## alpha-cristobalite GeO2 (P41212)
GW (G0W0 from r2SCAN) results
calculated largest gap near EF: 6.561 eV
calculated occupied-unoccupied gap: 6.561 eV
experiment: GeO2 (rutile, P42/mnm): band gap = 4.68 eV

## Sc3RhGa2 (P4/mmm)
PBEsol results
ΔHf: -0.8 eV per atom

## ordered MgSe0.2S0.6Te0.2 (Cm)
r2SCAN results
ΔHf: -1.4 eV per atom

## (11-20)-oriented Nb2W3Mo4 surface (P-3m1), 6.7 Å film
HSE06 results
calculated E_gap: 0.0 eV